Calculated properties

According to r²SCAN+rVV10 with HSE06 band edges, MgI2 on MoSi2N4 has a CBM of MgI2 relative to MoSi2N4 of 1.08 eV.
At the r²SCAN+rVV10 level, Fm-3m HfN(100) on R-3m AgInO2(01-12) shows a shortest interatomic distance across the interface of 2.04 Å and an interface dipole potential of -2.08 eV.
According to r²SCAN+rVV10 with HSE06 band edges, R3m BaTiO3(11-20) on I41/amd Mg2NF(001) has a VBM of BaTiO3 relative to Mg2NF of -2.19 eV and a CBM of BaTiO3 relative to Mg2NF of -2.20 eV.
At the r²SCAN+rVV10 level, SrMg(100) [Pm-3m]/Ba3SiO5(112) [I4/mcm] shows a shortest interatomic distance across the interface of 1.95 Å and an interface dipole potential of 3.35 eV.
According to r²SCAN+rVV10, monolayer HfSe2 on NiTe2 has a rigid work of separation of 0.296 J/m², an interfacial separation d_int of 3.34 Å, a contact work function of 4.65 eV and a sheet-induced vacuum level shift of 0.351 eV.
At the r²SCAN+rVV10 level, 2L-MgMoTeO6 (remark: this method failed a lab check: normal stiffness) shows a normal stiffness of 111 GPa/nm.
According to r²SCAN+rVV10, Pt(111) [Fm-3m]/AgTaF6(102) [P42/mcm] has a shortest interatomic distance across the interface of 2.35 Å and an interface dipole potential of -1.44 eV.
According to r²SCAN+rVV10, SiC(110) [F-43m]/NaHF2(11-20) [R-3m] has a work of separation W_sep of 2.61 J/m², a shortest interatomic distance across the interface of 1.09 Å and an interface dipole potential of 2.52 eV.
At the r²SCAN+rVV10 with HSE06 band edges level, Fm-3m PbSe(110) on Pnma GeS(001), fit 3 shows a VBM of PbSe relative to GeS of -0.159 eV and a CBM of PbSe relative to GeS of -1.54 eV.
At the r²SCAN+rVV10 level, LaPd3(111) [Pm-3m]/LaYO3(110) [Pnma], lattice match 2 (remark: this method failed a lab check: work of separation) shows a work of separation W_sep of 1.76 J/m².
At the DFT (r2SCAN) level, CaLaAg4 (Imm2) shows a magnetization M of 0.00 μ_B/atom.
According to r²SCAN+rVV10 with HSE06 band edges, 1L-phosphorene supported on NiAl(110) (remark: this method failed a lab check: a barrier's change between two contacts, against spectra) has a φBn of 0.445 eV and a φBp of 1.07 eV.
According to r²SCAN+rVV10, Li(110) [Im-3m]/TaSb2(10-1) [C2/m], lattice match 3 has a work of separation W_sep of 1.75 J/m², a shortest interatomic distance across the interface of 2.58 Å and a ΔΦ (Li relative to TaSb2) of -1.64 eV.
According to r²SCAN+rVV10 with HSE06 band edges, F-43m BeTe(110) on P-4m2 InGaP2(112) [zincblende (110)] has a VBM of BeTe relative to InGaP2 of 0.136 eV and a CBM of BeTe relative to InGaP2 of 0.739 eV.
According to r²SCAN with HSE06 band edges, Tl in contact with Ge(001) has a φBn of 0.707 eV and a φBp of -0.0543 eV.
According to r²SCAN+rVV10, Zr3GeO8(101) [I-42m]/Lu2WO6(100) [P2/c] has a work of separation W_sep of 2.12 J/m², a shortest interatomic distance across the interface of 1.89 Å and an interface dipole potential of 0.259 eV.
At the r²SCAN+rVV10 level, PbTiO3(100) [P4mm]/Na2O(111) [Fm-3m], lattice match 2 shows a work of separation W_sep of 1.39 J/m², a shortest interatomic distance across the interface of 1.82 Å and an interface dipole potential of 3.18 eV.
At the HSE06 + SOC level, the MgSe0.5S0.5/In0.125Ga0.875As0.75P0.25 interface, (110) orientation, at the in-plane lattice constant of Ge (remark: this method failed a lab check: barrier for electrons) shows a CBM of In0.125Ga0.875As0.75P0.25 relative to MgSe0.5S0.5 of -0.485 eV.
At the r²SCAN+rVV10 level, W(110) [Im-3m]/AlGaAs2(100) [P-4m2] [zincblende (110)], lattice match 2 shows a shortest interatomic distance across the interface of 2.52 Å and an interface dipole potential of 0.514 eV.
At the r²SCAN+rVV10 level, Ca2Nb2O7(110) [Fd-3m]/CaF2(110) [Fm-3m] shows a work of separation W_sep of 0.972 J/m² and a shortest interatomic distance across the interface of 2.07 Å.
According to DFT (r2SCAN), CaNi2P2 (I4/mmm) (partner: Cu(111), face: (1 0 0)) has a r²SCAN adhesion energy per unit area on copper (111) of 1.86 J/m².
According to r²SCAN+rVV10 with HSE06 band edges, P63/mcm Zr5Si3(10-10) on P-4m2 HgCdTe2(100) [zincblende (110)] (remark: this method failed a lab check: a barrier's change between two metals on one substrate) has a φBn of -0.379 eV and a φBp of 0.811 eV.
At the r²SCAN+rVV10 with HSE06 band edges level, TiO2(100) [P42/mnm] covered by SrAgP(0001) [P63/mmc], lattice match 2 shows a VBM of SrAgP relative to TiO2 of 3.19 eV and a CBM of SrAgP relative to TiO2 of 0.757 eV.
According to r²SCAN+rVV10, Co2FeGa(110) [Fm-3m]/BaTiO3(110) [P4mm] (remark: this method failed a lab check: work of separation) has a work of separation W_sep of 1.24 J/m².
According to HSE06 + SOC, the Ga0.625Al0.375N/Ga0.375Al0.625N interface, (0001) orientation, at the in-plane lattice constant of GaN has a CBM of Ga0.375Al0.625N relative to Ga0.625Al0.375N of 0.309 eV, a calculated energy gap of Ga0.625Al0.375N of 3.88 eV and a calculated energy gap of Ga0.375Al0.625N of 4.31 eV.
According to r²SCAN with HSE06 band edges, PdGe on Cd2SeTe(001) (remark: this method failed a lab check: a barrier's change between two contacts on one III–V crystal; this method failed a lab check: a barrier's change between two nitrides or other such compounds on Si or Ge) has a φBn of 0.0713 eV and a φBp of 1.03 eV.
According to r²SCAN+rVV10 with HSE06 band edges, Ge4As2Te7(0001) [R-3m] covered by ZnSiO3(100) [C2/c] has a VBM of ZnSiO3 relative to Ge4As2Te7 of -2.61 eV and a CBM of ZnSiO3 relative to Ge4As2Te7 of 2.78 eV.
At the r²SCAN+rVV10 level, CaZrO3(100) [Pnma]/GaN(110) [F-43m] shows a work of separation W_sep of 1.75 J/m², a shortest interatomic distance across the interface of 1.92 Å and an interface dipole potential of -1.11 eV.
At the r²SCAN+rVV10 with HSE06 band edges level, a Pt(111) [Fm-3m] contact to Hf2N2S(0001) [P-3m1], lattice match 2 (remark: this method failed a lab check: a barrier's change between two metals on one substrate) shows a φBn of 0.507 eV and a φBp of 1.24 eV.
At the r²SCAN+rVV10 level, a vertical SnSb2Te4/BiBrTe heterostructure of monolayers shows an E_bind of 13.1 meV/Å², an interface spacing of 3.63 Å and an interface dipole energy of 0.00204 eV.
At the r²SCAN+rVV10 level, Ta(110) [Im-3m]/ZrO2(111) [Fm-3m] shows a shortest interatomic distance across the interface of 2.08 Å and an interface dipole potential of 0.949 eV.
According to r²SCAN+rVV10, CoAl(100) [Pm-3m]/Gd3BiO3(100) [C2/m] has a shortest interatomic distance across the interface of 1.97 Å and an interface dipole potential of 1.54 eV.